Calculated properties

Calculations on gaseous NH2 (name: amino radical) with ωB97M-V without VV10//ωB97X-D3(BJ) yield a dipole moment of 1.80 D.